DFT results

| compound | space group | method | remark | energy of mixing ΔE$_{mix}$ (reference states: CsCl and CsBr, both in space group P63/mmc) [meV per atom] |
|---|---|---|---|---|
| Cs3BrCl2 | Cmcm | AM05 | doubtful: it includes the strain energy of another functional's geometry | 3.376 |